Task: estimate the GGA-PBEsol result for a (100) slab of monoclinic Pd2GeSi (space group P2_1) (9.9 Å thick film).
Answer: density of states within about 0.2 eV of the Fermi level 0.355 states/eV per atom

Q: What does GGA-PBEsol give for the (10-10) surface of NiAs-type SnCu (space group P63/mmc) (14.3 Å film)?
A: The density of states within about 0.2 eV of the Fermi level is 0.436 states/eV per atom.

Q: What does r2SCAN+rVV10 give for a (001) slab of orthorhombic Ti3Nb2N5 (space group Immm) (22.8 Å thick film)?
A: The density of states within about 0.2 eV of the Fermi level is 0.446 states/eV per atom.

Task: estimate the GGA-PBE result for a (10-10) slab of trigonal Ti4Al2CN (space group P-3m1) (10.5 Å thick film).
Answer: density of states within about 0.2 eV of the Fermi level 0.735 states/eV per atom

Q: What does GGA-PBEsol give for a (110) slab of cubic TiCo (space group Pm-3m) (12.5 Å thick film) (remark: doubtful)?
A: The density of states within about 0.2 eV of the Fermi level is 0.872 states/eV per atom.

Q: What does DFT-LDA give for a (010) slab of B33 ZrNi (5.0 Å thick film)?
A: The density of states within about 0.2 eV of the Fermi level is 1.012 states/eV per atom.

Task: estimate the GGA-PBEsol result for a (111) film of Nb (about 8 Å thick).
Answer: density of states within about 0.2 eV of the Fermi level 1.294 states/eV per atom

Task: estimate the GGA-PBE result for the (100) surface of BaMg2Pb2 (space group P4/nmm) (7.4 Å film).
Answer: density of states within about 0.2 eV of the Fermi level 0.543 states/eV per atom

Q: What does r²SCAN give for a (11-20) slab of trigonal Li5Al4 (space group P-3m1) (4.5 Å thick film) (remark: doubtful)?
A: The density of states within about 0.2 eV of the Fermi level is 0.209 states/eV per atom.

Task: estimate the GGA-PBE result for a (110) slab of CsCl-type LaHg (13.8 Å thick film).
Answer: density of states within about 0.2 eV of the Fermi level 1.340 states/eV per atom

Q: What does r²SCAN give for a (010)-oriented film of LaNiC2 (around 9 Å in thickness, indices relative to the ordered structure's axes)?
A: The density of states within about 0.2 eV of the Fermi level is 0.457 states/eV per atom.

Q: What does GGA-PBE give for a (010)-oriented film of WGeSi (approximately 8 Å in thickness, {001}-oriented in the parent tetragonal frame, platinum in place of the outermost germanium)?
A: The density of states within about 0.2 eV of the Fermi level is 0.685 states/eV per atom.